First-principles data

Task: estimate the PBEsol result for a (100) film of Sc2Ni2In (about 7 Å thick (on the ordered crystal's own axes)).
Answer: density of states within about 0.2 eV of the Fermi level 0.738 states/eV per atom